Q: What does DD-PBE0 on HSE06 geometries give for Ge on Si's site next to Zn on Si's site in diamond cubic Si (Fd-3m) (charge 0, spin 1, about Cs symmetry, nucleus: Si with 4 Si at 2.36 Å, 3.83 Å from the atom with the most spin, mean of 2 alike) (remark: the ground state is unsure)?
A: The net spin on the atom (in its Voronoi cell) is 0.034 electrons.